DFT-HSE06 run on interstitial Ga near the a-SiO2/a-InGaZnO4 interface (model 2), 0.5 Å into the amorphous InGaZnO4 from interface 2, bonded to 5 O at charge +3, bonded to 1 In + 3 O at charge +1 (remark: one site in one model; one charge is only metastable; includes a wider rearrangement of the stack; the defect moves or rebonds away from this site; not converged with the cell's size; its depth differs with its charge; this method missed its lab check; includes rebonding) finished: charge transition level above the a-InGaZnO4 VBM for +2 → +3, at the fixed geometry of the initial charge state = 0.22 eV, structural relaxation energy after vertical charging, q = +2 to q = +3 = 3.60 eV, ΔQ (+3/+2) = 54.1 amu^½ Å